Te4As3PSe2 in Cm by LDA -> volume 25 Å³/atom